Simulation summary

r²SCAN0 predicts that a neutral copper-on-carbon antisite (Cu<sub>C</sub>) (site 1 of 3) in triclinic CuN<sub>3</sub>C<sub>3</sub>H<sub>4</sub>Cl (P-1, #2) (supercell of 24 atoms) has a calculated energy gap between occupied and unoccupied states of 2.499 eV, a cell spin magnetic moment of 1 μ_B and a largest local spin magnetic moment μ<sub>spin</sub> of 0.540 μ_B.
r²SCAN+SOC gives a substitutional niobium dopant (Nb<sub>Cr</sub>) (14-fold site) in A15 Cr (1/32 substitution) a density of electronic states g(E) within roughly 0.4 eV on either side of the Fermi level of 0.711 states/eV per atom.
OFR2 gives neutral hydrogen at an interstitial site (H<sub>i</sub>) in trigonal PtTaSSe<sub>3</sub> (P3m1, #156) (24-atom supercell, referenced to the pure elements) (remark: doubtful: it includes the strain energy of another functional's geometry) an E<sub>f</sub> of 0.27 eV.
GGA-PBEsol gives a (0001) film of Mg4PdAu2 (about 15 Å thick (on the ordered crystal's own axes)) a density of electronic states g(E) within roughly 0.2 eV on either side of the Fermi level of 0.370 states/eV per atom.
optB88-vdW gives orthorhombic GaAlAgPd<sub>6</sub> (Fmm2, #42) (remark: doubtful: it includes the strain energy of another functional's geometry) a heat of formation of -0.45 eV per atom.
BEEF-vdW gives the (001) surface of Nb6WMo5 (Immm) (20.3 Å film) a WF of 4.64 eV.
r²SCAN gives a zinc atom occupying a magnesium lattice site (Zn<sub>Mg</sub>) in tetragonal In<sub>2</sub>MgGeN<sub>4</sub> (I-42m, #121) (1/4 substitution) a substitution energy of 1.66 eV.
GGA-PBEsol predicts that tetragonal AgCsF<sub>3</sub> (I4/mcm, #140) has a density of electronic states g(E) within roughly 0.4 eV on either side of the Fermi level of 0.253 states/eV per atom.